DFT results

| Formula | Symmetry | System | Method | Remark | top zone-centre optical mode [cm^-1] |
|---|---|---|---|---|---|
| YRh2B2C | I4/mmm, tetragonal | - | optB88-vdW | without LO-TO splitting | 1280 |
| B2PAs | P3m1, trigonal | - | PBEsol | without LO-TO splitting | 762 |
| Al4N3P | R3m, rhombohedral | - | PBEsol | without LO-TO splitting | 730 |
| CdPb4Te5 | I4/mmm, tetragonal | - | MACE-MPA-0 (machine-learned potential) | without LO-TO splitting | 129 |
| LuPd4 | I4/m, tetragonal | - | HSE06 | without LO-TO splitting | 177 |
| Hg3ZnSe2Te2 | Pmm2, orthorhombic | - | PBEsol | without LO-TO splitting | 183 |
| Cu4Sn | R-3m, rhombohedral | - | r2SCAN | without LO-TO splitting | 236 |
| antiperovskite Ba3SnO | Pm-3m, cubic | +1.5% [001] uniaxial strain | WC | without LO-TO splitting | 190 |
| Ru3Pt2Ni | C2/m, monoclinic | - | PBEsol | without LO-TO splitting | 249 |
| C3F6 | P-1, triclinic | pressure: 2 GPa | rVV10 | without LO-TO splitting | 1756 |
| Al4P3As | R3m, rhombohedral | - | r2SCAN | without LO-TO splitting | 465 |
| In3Al2Sb4As | Imm2, orthorhombic | - | PBEsol | without LO-TO splitting | 317 |
| Lu3NbO7 | Cmcm | - | PBEsol | without LO-TO splitting | 910 |
| TlCdSbBr6 | P312, trigonal | - | PBEsol | without LO-TO splitting | 167 |
| SrAl2ZrO6 | P4/mmm | - | rigid-ion Morse (force field) | without LO-TO splitting | 885 |
| Na2UO4 | Pbam | - | PBEsol | without LO-TO splitting | 747 |